DFT results

SrInBi2 (P4/mmm), neutral Sr-on-In antisite, 32-atom cell, from the pure elements by DFT-r2SCAN (remark: doubtful) -> defect formation energy -1.38 eV
Ta4NbW11 (P-4m2, #115), point defect V_W[0] (site 3 of 7), 32-atom cell by DFT-r2SCAN -> avg. 1NN radial relaxation around the defect (+ outward, − inward) -0.028 Å, maximum host-atom displacement Δr_max 0.117 Å
WMo2Se2Te4 (P3m1, #156) by r2SCAN+rVV10 -> calculated widest band gap in the vicinity of the Fermi level 0.603 eV, calculated gap between the highest occupied and lowest unoccupied levels 0.603 eV
Sr2Rh4AgSb3 (P-4m2) by DFT-HSE06 -> D(E) averaged from about 0.4 eV below to about 0.4 eV above E_F 0.494 states/eV per atom
ScB2C (Pmma), N substituting for C, 1 in 8 by DFT (LDA) -> D(E) averaged from about 0.4 eV below to about 0.4 eV above E_F 0.253 states/eV per atom
ordered Sc0.6Ga0.4N (Immm, #71) by DFT-HSE06 -> atomic volume 10.6 Å³/atom
Cu5P2(110) (Ibam, #72), 10.2 Å film by DFT-HSE06 -> E_vac − E_F 5.07 eV
Ba2CrNbO6 (Fm-3m) by DFT-PBEsol (remark: not the ground state) -> largest on-site spin moment 2.388 μ_B
ordered YGa0.2Al0.8(110) (P4/mmm, #123), 10.1 Å film by HSE12s -> E_vac − E_F 3.32 eV
Ba3TaSn2O9 (P2/m, #10), point defect V_O[0] (site 1 of 4), 30-atom cell by DFT (LDA) -> D(E) averaged from about 0.4 eV below to about 0.4 eV above E_F 0.001 states/eV per atom
BaAuZn2Si (I4mm, #107) by PET-OMat-S (machine-learned potential) -> bulk modulus B 58 GPa
Co2PtNi3 (Amm2, #38) by PET-OMat-S (machine-learned potential) -> G_VRH 81.38 GPa, E_VRH 213.3 GPa, Voigt-Reuss-Hill Poisson ratio ν_VRH 0.310, polycrystalline longitudinal elastic wave velocity v_l 5.074 km/s, polycrystalline transverse sound velocity 2.660 km/s, elastic Debye temperature θ_D 389.4 K
Au2SiTe4(101) (I-42m, #121), 15.6 Å film by DFT-PBEsol -> D(E) averaged from about 0.2 eV below to about 0.2 eV above E_F 0.581 states/eV per atom
AuBiO2, (001) film, about 12 Å thick (on the ordered crystal's own axes), with Y for the outermost Bi by DFT-PBEsol -> E_vac − E_VBM 4.43 eV
B1 SrS(110), 4.2 Å film by DFT-PBEsol -> calculated energy gap 2.73 eV; vs experimental value: bulk SrS (rock salt, Fm-3m): band gap = 4.3 eV (indirect)
Hg2SnGeAsP3 (P1, #1) by AM05 (remark: doubtful: it includes the strain energy of another functional's geometry) -> formation energy from the elements -0.09 eV atom⁻¹